HSE06 run on a Si dangling bond (backed by three C) with P in place of the Si near the interface of Al2O3 on 4H-SiC(0001), 0.9 Å into the 4H-SiC from interface 1, the Si face, (0001), of 4H-SiC against Al2O3 (remark: one site in one model) finished: integrated spin density in charge state +2 = 0.00 μ_B, nearest-neighbor distance of the P atom, to C, charge state +2 = 1.721 Å, partial charge of the phosphorus atom from intrinsic atomic orbitals, charge state +2 = 1.34 e
r2SCAN run on In-Zn-O in the amorphous phase (In:Zn at. ratio 1:3), Zn atom (bonded to 4 O; 2.64 Å from the defect) at an O vacancy (charge 0; the missing O was bonded to 2 In and 1 Zn; nearest metals In at 2.0 Å, In at 2.1 Å, Zn at 2.6 Å, Zn at 2.8 Å and Zn at 3.4 Å) (remark: such values missed their lab check; a learned potential made the glass; it may ionize in a larger cell) finished: zinc-67 quadrupolar coupling C_Q = 32.1 MHz, ηQ = 0.21
r²SCAN on HSE06 geometries run on rutile GeO2, Si_Ge-Vac_O complex, charge +1, spin 1/2, about C2v symmetry, nucleus: O with 3 Ge at 1.88 to 1.90 Å, 1.88 Å from the atom with the most spin, mean of 2 alike (remark: this charge is never the stable one) finished: nuclear quadrupole coupling constant of ¹⁷O = 8.19 MHz, atomic spin population (Voronoi partitioning) = 0.026 electrons
harmonic transition-state theory on rev-vdW-DF2 run on the reaction Co(tmeda)Cl2* → Co(tmeda)Cl* + Cl* on Si-terminated CoSi2(111) precovered with 6.1 I per nm², 1.49 nm² cell, tmeda: tetramethylethylenediamine (remark: this method missed its lab check on clean surfaces' barriers; the layer rearranges into a higher form than its reference, and a lower one may exist; the search may have missed a lower arrangement of the layer; any barrier to entering the layer is left out; no saddle, and the path may rise further; may be too fast, as any rise to the separated fragments isn't counted) finished: log10 of the reactive sticking coefficient at 300 °C, neglecting site blocking by the layer = -9.5
PBE0-D3(BJ)//ωB97X-D3(BJ) run on gas-phase dissociative ionization e⁻ + ScCl3(PMe3) → ScCl2(PMe3) + Cl⁺ + 2 e⁻ (remark: not checked against measurements) finished: thermodynamic threshold energy at 0 K = 18.35 eV
r²SCAN+rVV10 run on monoclinic (P21/c) ZrO2 with Er on 6.25% of the cation sites and compensating vacancies on 1.56% of the O sites, clamped to the polar phase's (111) plane at +2% biaxial strain, in its own lowest orientation, one quasi-random Zr30Er2O63 cell (remark: not checked against measurements) finished: energy referenced to the polar Pca21 film = -1.2 meV per formula unit
G0W0@ωB97X-D3(BJ)//ωB97X-D3(BJ) run on gaseous In(PH3), name: (phosphine)indium (remark: not checked against measurements) finished: ionization energy of occupied level 7, counted from the highest, degenerate levels grouped = 21.4 eV, ionization energy of occupied level 8, counted from the highest, degenerate levels grouped = 23.5 eV
ωB97M-V//r²SCAN+rVV10 run on LaCl3(10-10) slab, reaction La(acnac)* + Cl* + Hacnac(g) → La(acnac)2* + HCl(g) (acnac = 4-iminopent-2-en-2-olate) at a top La atom (originally bonded to 8 Cl), 1.96 nm² cell (remark: not checked against measurements) finished: energy change on ligand uptake = -0.09 eV
PBEsol on r²SCAN geometries run on single La interstitial in bond-switching amorphous SiO2 of ordinary density, charge +1, mean over cells (remark: not checked against measurements; the glass is a bond-switching model; a lower path may be missing) finished: ΔE‡ for 10 Å migration from the lowest-energy site = 2.29 eV
LAK on r²SCAN geometries run on amorphous phase of In-Ga-Zn-O with 2:1:1 cation stoichiometry, O atom (neighbours Ga at 1.90 Å (which has 4 O), In at 2.11 Å (5 O), In at 2.21 Å (6 O), Zn at 2.25 Å (5 O); 3.72 Å from the defect) at an O vacancy (charge 0; the missing O was bonded to 2 In, 1 Ga and 1 Zn; nearest metals Ga at 2.2 Å, Zn at 2.2 Å, In at 2.3 Å, In at 2.6 Å and In at 3.0 Å) (remark: such values missed their lab check; a learned potential made the glass; includes a lasting rearrangement of the glass) finished: nuclear quadrupole coupling constant C_Q of ¹⁷O = 2.83 MHz, ηQ = 0.84
rev-vdW-DF2 run on elementary step SiI3N(CH3)2* → SiI2N(CH3)2* + I* on the Si-terminated (210) surface of HfSi (cell with b < c < a) (remark: this method missed its lab check; it probably has a faster way to split; further bonds break past the saddle) finished: apparent activation barrier, referenced to the gas-phase reactant = -2.39 eV
rev-vdW-DF2 run on β-Si3N4(0001) with NH2 and NH coverages of 6.0 and 6.0 nm⁻², band of the wag of NH2 bonded to Si (mixed with the bend of NH bonded to two Si; one mode per cell) at the reacting site after the step Ru(dmbd)(CO)3 → Ru(dmbd)(CO)2* + CO (dmbd = 2,3-dimethylbutadiene), 1.5 nm² cell (remark: not checked against measurements; the product may have lower forms; less sure, as it couples to atoms that were held) finished: IR intensity per cell from the dynamic dipole normal to the surface = 8.2 km/mol
rev-vdW-DF2 run on (110) surface of GaAs with one OH group bonded to each outermost gallium and one hydrogen atom to each outermost arsenic, band of the Si-O stretch of O bonded to Ga and Si (mixed with the Ga-O stretch of O bonded to Ga and Si; one mode per cell) at the reacting site after the step O-H* + SiMe3(NMe2) → O-SiMe3* + HNMe2, 1.4 nm² cell (remark: the product may have lower forms) finished: mean length of the bonds involved in the stretch = 1.659 Å
HSE06 on r²SCAN geometries run on amorphous In-Ga-Zn oxide (In:Ga:Zn = 1:1:4), Zn atom (bonded to 4 O; 2.94 Å from the defect) at interstitial H (charge -1; as a hydroxyl; nearest metals Zn at 2.3 Å, Zn at 2.7 Å, Zn at 2.7 Å, Ga at 2.8 Å and In at 2.8 Å) (remark: such values missed their lab check; a learned potential made the glass; metals trap two of the electrons, and in HSE06 such forms are almost never as stable as charge +1; includes a lasting rearrangement of the glass) finished: zinc-67 quadrupolar coupling C_Q = -13.4 MHz
r2SCAN run on Ga-Zn-O in the amorphous phase (Ga:Zn at. ratio 1:1), Ga atom (bonded to 4 O at 1.82 to 1.89 Å), defect-free, quenched sample 8 (remark: such values missed their lab check; a learned potential made the glass) finished: ⁷¹Ga quadrupolar coupling constant C_Q = 18.5 MHz, ηQ = 0.88
HSE06-D3(BJ)//r²SCAN+rVV10 run on otherwise bare Si(001)-2×1 surface with a full top layer of P atoms, neutral S atom on Si's site, 2.36 nm² cell (remark: r2SCAN+rVV10 missed its lab check; includes a rearrangement of the surface; its electronic state is in doubt; may include the trapping of the dopant's carrier) finished: ΔE_seg (L9 → L2), <0 favourable = -0.81 eV, layer-9-to-layer-3 segregation energy, inter-row position, negative values favour segregation = -0.21 eV
r²SCAN+rVV10 run on Fe_6 on single-layer MoTe2, lowest heaped or upright form finished: closest Fe···Fe contact within the cluster = 2.30 Å, d_min(Te_surf) = 2.52 Å, overall charge state of the cluster from Bader charge analysis = 0.68 e, Σm_Hirshfeld over the cluster atoms (spin only) = 17.9 μ_B, cluster–support adhesion energy, E_adh (gas-phase cluster fixed in the adsorbed geometry as reference, positive for binding) = 2.89 eV
r²SCAN+rVV10 on r²SCAN geometries run on GaN(0001) at an Cl coverage of 3/4 relative to the outermost Ga atoms, one impact of a neutral 15 eV Ar atom, incident along the normal, aimed at a point 0.1 Å from the highest atom, which is Cl, on a line that passes 0.13 Å from Cl 2.1 Å above the top and 0.40 Å from Ga at the top, slab at 0 K, at the moment of the greatest force on the projectile (remark: not checked against measurements; one trajectory, not a mean) finished: E_pot relative to the resting slab plus the isolated projectile = 8.33 eV
rev-vdW-DF2 run on pristine W(110), ordered monolayer of the thiol C7H8S (R-SH → RS* + ½ H2, R = benzyl), 4.04 molecules per nm², 2 per cell (remark: this kind of calculation missed its lab check) finished: ML thickness (top atom of uncoated substrate to top atom of film, leaving out H) = 5.5 Å
RPBE run on diffusion of the pair of substitutional Cu and a vacancy on Ni sites along the Σ5 (210)[001] symmetric tilt grain boundary in CsCl-type NiAl (remark: not checked against measurements) finished: point-defect segregation energy from bulk NiAl (negative if exothermic) = -0.33 eV
r²SCAN+rVV10 run on Rh(111) with 1.0×10¹⁴ F/cm² on its terrace, etch step *RhF3 + *F → RhF4(g) (the Rh is an adatom, and takes F from the terrace), 0.99 nm² cell (remark: r2SCAN+rVV10's magnetism here may be an artefact; the initial surface has a lower form; the open-shell product is less sure) finished: ZPE correction to the reaction energy toward the non-interacting products = 0.00 eV
r2SCAN run on monoclinic (P21/c) HfO2 with Al on 12.5% of the cation sites and W on 6.25% of the cation sites, stress-free, one quasi-random Hf26Al4W2O64 cell (remark: not checked against measurements) finished: average high-frequency dielectric constant ε∞ = 4.53
ωB97M-V/C-PCM//B3LYP-D4 run on breaking of the Hf-O bond in a cluster model of HfO2, Hf(OH)F2-OHf(OH)3, on reaction with HF in the aqueous phase, 3 further explicit waters, etchant at 1 mol/L, a path on which the metal first binds the new group (remark: this method missed its lab check; includes the metal's uptake of water; the metal may hold too few waters; forms with a further bridge, which can be much lower, were left out) finished: ΔGRC relative to isolated reactants (T = 25 °C) = -150.9 kJ/mol, ΔG_TS1 referenced to the separate reactants (Hf–F bond making and H transfer, T = 25 °C) = -123.1 kJ/mol, G_rel of the intermediate after coordination of a new non-water ligand to the metal and before bond cleavage (25 °C, reference: separated reactants) = -225.5 kJ/mol, ΔG of TS2 vs. separated reactants (Hf–O cleavage, 25 °C) = -151.7 kJ/mol, Gibbs free energy of the product complex relative to the separated reactants at 25 °C = -174.5 kJ/mol
r2SCAN run on amorphous phase of In-Ga-Zn-O with 2:3:1 cation stoichiometry, Ga atom (bonded to 4 O; 2.57 Å from the defect) at interstitial H (charge +1; as a hydroxyl; nearest metals Ga at 2.5 Å, Ga at 2.6 Å, Ga at 2.6 Å, Zn at 2.7 Å and In at 2.8 Å) (remark: such values missed their lab check; a learned potential made the glass; the sign means little, as η is near 1) finished: ⁷¹Ga quadrupolar coupling constant C_Q = 17.5 MHz, ηQ = 0.94
r²SCAN+rVV10 run on bulk PbF2 (space group Fm-3m), etch reaction PbF2(s) + PMe3(g) → PbF2(PMe3)(g) finished: overall reaction energy per atom removed = 1.52 eV
PBEsol on r²SCAN geometries run on NbC (space group Fm-3m), vacancy-mediated Na diffusion, on Nb's site, paired with a vacancy of Nb (remark: not checked against measurements; the ideal crystal is unstable in this method) finished: vacancy–solute binding energy, positive for attraction = -0.13 eV
r2SCAN run on amorphous phase of In-Ga-Zn-O with 1:3:6 cation stoichiometry, O atom (bonded to 2 Ga and 1 Zn at 1.84 to 1.93 Å), defect-free, quenched sample 7 (remark: such values missed their lab check; a learned potential made the glass) finished: nuclear quadrupole coupling constant C_Q of ¹⁷O = 5.97 MHz, ηQ = 0.48
rev-vdW-DF2 run on CH3O* → CH3* + O*, Al/Cu-terminated θ-CuAl2(101) (remark: this method missed its lab check) finished: transition-state energy relative to the adsorbed reactant = 1.44 eV
HSE06 on r²SCAN+rVV10 geometries run on Mn in place of Zn at the 180° domain wall on (21-30) in wurtzite ZnO, an IDB* with a kink every 2½ cells, whose step moves those kinks, charge 0, one defect per 89 Å² of wall (remark: not checked against measurements) finished: barrier to the wall stepping through the defect in the more favorable direction = 0.466 eV, Ea for the wall step through the defect, harder direction = 0.466 eV, overall energy barrier for the domain wall to pass the defect, easier direction = 0.513 eV, Ea for domain-wall motion past the defect (overall, hard direction) = 0.519 eV, domain-wall propagation barrier in the absence of the defect, at equal wall area = 0.486 eV
r²SCAN molecular dynamics run on HfO2, recoiling Hf atom, monoclinic baddeleyite structure, axes a < b < c, β = 99°, bonded to 7 O, 192-atom cell at 0 K, kicked about 3° off the line of one of its bonds, away from that neighbour, 16° from pointing at a bonded neighbour, 68° from the c axis, on a line that passes 0.6 Å from the O atom 2.1 Å ahead, one trajectory after a recoil of 61.6 eV finished: PKA displacement at t = 8.2 fs = 0.66 Å, PKA displacement at t = 12.42 fs = 0.97 Å, PKA displacement at t = 18.38 fs = 1.36 Å, PKA displacement at t = 27.21 fs = 1.85 Å, PKA displacement at t = 42.11 fs = 2.50 Å, PKA displacement at t = 61.87 fs = 3.11 Å
PBEsol on HSE06 geometries run on h-BN (space group P63/mmc), Al on B's site next to N on B's site, at the measured lattice, charge -1, spin 1/2, about C1 symmetry, nucleus: Al with 3 N at 1.80 Å, part of the defect, 2.41 Å from the atom with the most spin (remark: this charge is never the stable one; a lower, rearranged state exists) finished: quadrupole coupling constant CQ(²⁷Al) = 6.62 MHz, atomic spin population (Voronoi partitioning) = 0.232 electrons
r²SCAN+rVV10 run on dried amorphous SiO2, with strained, exposed Si and 1.4 free OH per nm², reaction O-H* + SiH3(NiPr2) → O-SiH3* + HNiPr2 (first ligand exchange), 1.45 nm² cell (remark: one patch of a glass that a learned potential made; so low a frequency is only rough) finished: TS imaginary frequency (lower bound) = 57 cm⁻¹